Compound & Space group & Case & measured & Functional & Remark & Result \\
\hline
Sr2Mg4SnGe3 & P-4m2 & - & - & PBEsol & - & D(E) averaged from about 0.4 eV below to about 0.4 eV above E$_{F}$ 0.213 states/eV per atom \\
scandium monoxide (ScO) & P6$_{3}$/mmc & Cl$_\text{O}$ defect, 1 in 18 & - & r2SCAN & - & D(E) averaged from about 0.4 eV below to about 0.4 eV above E$_{F}$ 0.338 states/eV per atom \\
Ti4ZnGe7 & I-4m2 & neutral Zn vacancy, 48-atom cell & - & PBEsol & - & D(E) averaged from about 0.4 eV below to about 0.4 eV above E$_{F}$ 0.449 states/eV per atom \\
TiMnTe4 & P-3m1 & Sb substituting for Te (next to 3 Ti), 1 in 16 & - & r2SCAN+rVV10 & - & D(E) averaged from about 0.4 eV below to about 0.4 eV above E$_{F}$ 0.447 states/eV per atom; spin polarization near the Fermi level 37.81 %; total spin magnetic moment of the cell 12.06 Bohr magnetons; maximum site-projected spin moment 3.654 Bohr magnetons \\
Al$_{6}$IrLa & P4/mmm & Zn$_\text{Al}$ defect (9-fold site), 1 in 24 & - & PBEsol & - & D(E) averaged from about 0.4 eV below to about 0.4 eV above E$_{F}$ 0.340 states/eV per atom \\
HfZrTa2Te8 & P-3m1 & - & - & vdW-DF & - & D(E) averaged from about 0.4 eV below to about 0.4 eV above E$_{F}$ 0.475 states/eV per atom \\
CrB-type nickel monoboride & - & He$_\text{i}$[0] defect, 24-atom cell & - & PBEsol & - & D(E) averaged from about 0.4 eV below to about 0.4 eV above E$_{F}$ 0.308 states/eV per atom \\
Pd$_{5}$Ba & P6/mmm & Cu$_\text{Pd}$ defect (8-fold site), 1 in 30 & - & r2SCAN & - & D(E) averaged from about 0.4 eV below to about 0.4 eV above E$_{F}$ 0.813 states/eV per atom \\
Zn$_{2}$Ru$_{2}$YC & P4/mmm & - & - & r2SCAN & - & D(E) averaged from about 0.4 eV below to about 0.4 eV above E$_{F}$ 0.445 states/eV per atom \\
Pt$_{2}$ScGe & Cmcm & - & - & rVV10 & - & D(E) averaged from about 0.4 eV below to about 0.4 eV above E$_{F}$ 0.316 states/eV per atom \\
Pd12AgSn3 & P4/mmm & neutral Pd vacancy (site 5 of 5), 32-atom cell & - & r2SCAN & - & D(E) averaged from about 0.4 eV below to about 0.4 eV above E$_{F}$ 0.619 states/eV per atom \\
Cr$_{2}$La$_{2}$CSi$_{2}$ & I4/mmm & Sb$_\text{Si}$ defect, 10% Sb & - & HSE06 & - & D(E) averaged from about 0.4 eV below to about 0.4 eV above E$_{F}$ 0.408 states/eV per atom \\
Bi5S8 & F-43m & - & - & r2SCAN+SOC & - & D(E) averaged from about 0.4 eV below to about 0.4 eV above E$_{F}$ 0.294 states/eV per atom \\
InMo$_{4}$CrV$_{6}$ & Imm2 & - & - & r2SCAN & - & D(E) averaged from about 0.4 eV below to about 0.4 eV above E$_{F}$ 0.776 states/eV per atom; excess enthalpy over a mechanical mixture of Immm V$_{6}$Cr$_{5}$In and Immm V$_{6}$Mo$_{5}$In 6.146 meV per atom \\
CuPdSc$_{2}$ & Fm$\bar{3}$m & V$_\text{Sc}$[0] defect, 32-atom cell & - & rev-vdW-DF2 & - & D(E) averaged from about 0.4 eV below to about 0.4 eV above E$_{F}$ 0.743 states/eV per atom \\
four-layer hexagonal barium ruthenate & - & Fe$_\text{Ru}$ defect, 1 in 8 & - & PBEsol & - & D(E) averaged from about 0.4 eV below to about 0.4 eV above E$_{F}$ 0.532 states/eV per atom; spin polarization near the Fermi level 1.89 %; total spin magnetic moment of the cell 3.535 Bohr magnetons; maximum site-projected spin moment 3.333 Bohr magnetons \\
CuNb$_{2}$C MAX phase & - & W$_\text{Nb}$ defect, 1 in 16 & - & HSE12 & - & D(E) averaged from about 0.4 eV below to about 0.4 eV above E$_{F}$ 0.442 states/eV per atom \\
Ti$_{3}$SiGe$_{2}$ & P6$_{3}$/mmc & Ta$_\text{Ti}$ defect (next to 6 Ge), 1 in 18 & - & PBEsol & - & D(E) averaged from about 0.4 eV below to about 0.4 eV above E$_{F}$ 0.432 states/eV per atom \\
Al$_{2}$MnFe & P4/mmm & Al$_\text{Mn}$[0] defect, 32-atom cell & - & PBEsol & - & D(E) averaged from about 0.4 eV below to about 0.4 eV above E$_{F}$ 0.839 states/eV per atom; spin polarization near the Fermi level -33.45 %; total spin magnetic moment of the cell 15.47 Bohr magnetons; maximum site-projected spin moment 2.387 Bohr magnetons \\
A15 V3Au & Pm-3n & Al substituting for Au, 1 in 8 & - & r2SCAN & - & D(E) averaged from about 0.4 eV below to about 0.4 eV above E$_{F}$ 1.211 states/eV per atom \\
Tl$_{2}$PdNaF$_{6}$ & I4/mmm & F$_\text{i}$[0] defect, 30-atom cell & - & r2SCAN+SOC & - & D(E) averaged from about 0.4 eV below to about 0.4 eV above E$_{F}$ 0.269 states/eV per atom \\
IrBa$_{2}$O$_{4}$ & I4/mmm & - & - & HSEsol & - & D(E) averaged from about 0.4 eV below to about 0.4 eV above E$_{F}$ 0.360 states/eV per atom \\
ZrAg2In & Fm-3m & - & - & r2SCAN & - & D(E) averaged from about 0.4 eV below to about 0.4 eV above E$_{F}$ 0.372 states/eV per atom \\
Cu2Sb-type manganese aluminum germanide & P4/nmm & - & ordered moment = 1.7 μB (Cu2Sb type, for Mn, M(I) site) & r2SCAN & - & D(E) averaged from about 0.4 eV below to about 0.4 eV above E$_{F}$ 0.344 states/eV per atom; spin polarization near the Fermi level 32.52 %; maximum site-projected spin moment 2.604 Bohr magnetons \\
Sc$_{4}$S & R$\bar{3}$m & P$_\text{S}$ defect, 1 in 7 & - & r2SCAN & - & D(E) averaged from about 0.4 eV below to about 0.4 eV above E$_{F}$ 1.260 states/eV per atom \\
Sc7Si2Te2 & Imm2 & In substituting for Si, 1 in 6 & - & HSE06 & - & D(E) averaged from about 0.4 eV below to about 0.4 eV above E$_{F}$ 0.610 states/eV per atom \\
NiHf$_{3}$Ge$_{2}$ & Pnma & - & - & PBEsol & - & D(E) averaged from about 0.4 eV below to about 0.4 eV above E$_{F}$ 0.587 states/eV per atom; arithmetic mean of the Voigt and Reuss shear moduli 77.16 GPa; modulus of elasticity (Hill average) 197.3 GPa; isotropic Poisson ratio (VRH) 0.279; polycrystalline longitudinal elastic wave velocity v$_{l}$ 4.609 km/s; transverse acoustic velocity v$_{T}$ in polycrystalline form 2.554 km/s \\
Pd$_{3}$Yb & Pm$\bar{3}$m & - & - & r2SCAN & doubtful & D(E) averaged from about 0.4 eV below to about 0.4 eV above E$_{F}$ 4.505 states/eV per atom; arithmetic mean of the Voigt and Reuss shear moduli 43.55 GPa; modulus of elasticity (Hill average) 117.4 GPa; elastic constant C$_{44}$ 65.60 GPa; isotropic Poisson ratio (VRH) 0.348; polycrystalline longitudinal elastic wave velocity v$_{l}$ 3.934 km/s \\
W$_{2}$NCl$_{8}$ & P$\bar{1}$ & S$_\text{Cl}$ defect (site 4 of 4), 1 in 24 & - & r2SCAN & doubtful: the average over energy may be far from the value at the Fermi level itself, and can even change the other way & D(E) averaged from about 0.4 eV below to about 0.4 eV above E$_{F}$ 0.386 states/eV per atom \\
Ge$_{3}$SiC & C2/m & - & - & r2SCAN & - & D(E) averaged from about 0.4 eV below to about 0.4 eV above E$_{F}$ 0.063 states/eV per atom \\
Pt$_{14}$MoV & P4/mmm & Vac$_\text{Pt}$[0] defect (site 1 of 5), 32-atom cell & - & r2SCAN & - & D(E) averaged from about 0.4 eV below to about 0.4 eV above E$_{F}$ 1.005 states/eV per atom; spin polarization near the Fermi level 12.27 %; maximum site-projected spin moment 1.420 Bohr magnetons \\
HfGa2-type Al$_{2}$Ti & - & - & - & LDA & - & D(E) averaged from about 0.4 eV below to about 0.4 eV above E$_{F}$ 0.454 states/eV per atom \\